When HfTiO4 [Pmn21] (at 4 GPa) is calculated with vdW-DF-C09 (remark: doubtful), the electron effective mass is 1.52 m_e.

When SnSi5 [C2/m] is calculated with r²SCAN, the electron effective mass is 0.27 m_e.

We ran r²SCAN on MgZnSn2O6 [Cm] and found that its electron effective mass is 0.27 m_e.

We ran LDA on ZrSn2S2Se4 [P3m1] (remark: doubtful: the gap is so narrow that the bands may be inverted) and found that its electron effective mass is 0.46 m_e.

When Cs2AgBiF6 [Fm-3m] is calculated with PBEsol+D3(BJ), the electron effective mass is 0.73 m_e.

When ZrGe4SiN8 [C2/m] is calculated with rev-vdW-DF2, the electron effective mass is 0.17 m_e.

We ran GGA-PBEsol on LaScS3 [Pnma] (biaxial ε∥ = -2.25%, (010) plane) (remark: doubtful) and found that its electron effective mass is 0.54 m_e.

We ran r²SCAN on Ga4PAs3 [Amm2] (biaxial ε∥ = +3%, (001) plane) and found that its electron effective mass is 0.06 m_e. In the lab, GaP0.25As0.75 (alloy, F-43m) shows an electron mass of 0.15 m_e (5.7e+18 carriers per cm³, 300 K, n-type, reflectivity and Faraday rotation).

We ran GGA-PBEsol on SnSiO4 [P2] (+1.5% uniaxial strain along [010]) and found that its electron effective mass is 0.49 m_e.

When ZnSiP2 (zinc silicon phosphide) [I-42d] (at the lattice parameters of ZnGeP2) is calculated with GGA-PBE, the electron effective mass is 0.34 m_e. In experiments on unstrained ZnSiP2 (I-42d), the electron mass is 0.11 m_e (300 K, Hall effect).

When ScGaAlN3 [P3m1] (+5.4% shear, axes [1-100] and [11-20]) is calculated with GGA-PBE, the electron effective mass is 0.46 m_e.

When PbNb2O6 (lead metaniobate) [R3] (biaxial ε∥ = +1%, (0001) plane) is calculated with GLLB-SC (remark: doubtful), the electron effective mass is 4.62 m_e.

When alpha-AgSbS2 [C2/c] is calculated with r²SCAN, the electron effective mass is 0.61 m_e.

We ran GGA-PBEsol on MgZn4O5 [I-4m2] (+1% biaxial strain in the (110) plane) and found that its electron effective mass is 0.18 m_e.

We ran GGA-PBE on TiSiO4 [R-3m] and found that its electron effective mass is 1.25 m_e.

We ran LAK on Ba4PbSn5O15 [P4/mmm] and found that its electron effective mass is 0.25 m_e.

When W2Mo2S7Se [P3m1] (biaxial ε∥ = -2%, (0001) plane) is calculated with GGA-PBEsol, the electron effective mass is 0.52 m_e.

When ScInN2 [R-3m] (ε = +3% along [0001], all other strain components zero) is calculated with GGA-PBEsol (remark: doubtful), the electron effective mass is 0.61 m_e.

We ran GGA-PBEsol on brannerite-type cadmium metavanadate (biaxial ε∥ = +1%, (010) plane) and found that its electron effective mass is 1.67 m_e.

When KLiTaNbO6 [C2] is calculated with optB88-vdW (remark: doubtful), the electron effective mass is 2.63 m_e.

We ran GGA-PBEsol on a sheet of GePH6F and found that its electron effective mass is 0.50 m_e.

When Ca4SnPbO8 [P2/m] (biaxial ε∥ = -3%, (100) plane) is calculated with GGA-PBE, the electron effective mass is 0.42 m_e.

We ran r2SCAN+D3(BJ) on CsKGe2Br6 [Pm] (uniaxially strained by -2% along [100]) and found that its electron effective mass is 0.55 m_e.

We ran GGA-PBEsol on sillimanite (Al2SiO5) [Pnma] (biaxial ε∥ = +0.8%, (100) plane) and found that its electron effective mass is 0.41 m_e.